Simulation summary

DFT (r2SCAN) run on FeTi5Sb2 (I4/mcm, no. 140) finished: shear elastic modulus = 60.2 GPa, Young's modulus E = 155 GPa, Poisson's ratio σ = 0.29, ρ_calc = 6.43 g cm⁻³, bulk modulus = 122 GPa, AU = 0.62
r2SCAN+U run on WCrGaO6 (P42nm, no. 102) finished: shear elastic modulus = 114 GPa, Young's modulus E = 293 GPa, Poisson's ratio σ = 0.29, ρ_calc = 7.14 g cm⁻³, bulk modulus = 229 GPa, AU = 1.4
DFT (r2SCAN) run on ReTmSr2O6 (Fm-3m, no. 225) finished: shear elastic modulus = 69.7 GPa, Young's modulus E = 183 GPa, Poisson's ratio σ = 0.31, ρ_calc = 7.55 g cm⁻³, bulk modulus = 165 GPa, AU = 0.68
DFT (r2SCAN) run on kesterite CZGS (I-4, no. 82) finished: shear elastic modulus = 37.6 GPa, Young's modulus E = 98.0 GPa, Poisson's ratio σ = 0.30, ρ_calc = 4.41 g cm⁻³, bulk modulus = 83.0 GPa, AU = 0.82; vs observed: Cu2ZnGeS4 (tetragonal): density 4.3561 g/cm³ (calculated from X-ray cell)
DFT (r2SCAN) run on InFe2Y4Ge4 (C2/m, no. 12) finished: shear elastic modulus = 56.3 GPa, Young's modulus E = 139 GPa, Poisson's ratio σ = 0.23, ρ_calc = 6.45 g cm⁻³, bulk modulus = 85.6 GPa, AU = 0.71
DFT (r2SCAN) run on TaTiGeC (P63mc, no. 186) finished: shear elastic modulus = 85.6 GPa, Young's modulus E = 224 GPa, Poisson's ratio σ = 0.31, ρ_calc = 9.53 g cm⁻³, bulk modulus = 192 GPa, AU = 1.0
DFT (r2SCAN) run on PdBaTeO6 (P312, no. 149) finished: shear elastic modulus = 41.2 GPa, Young's modulus E = 109 GPa, Poisson's ratio σ = 0.32, ρ_calc = 5.63 g cm⁻³, bulk modulus = 95.6 GPa, AU = 0.82
DFT (r2SCAN) run on EuAl (Pmmn) finished: shear elastic modulus = 25.1 GPa, Young's modulus E = 61.8 GPa, Poisson's ratio σ = 0.23, ρ_calc = 5.51 g cm⁻³, bulk modulus = 38.5 GPa, AU = 0.23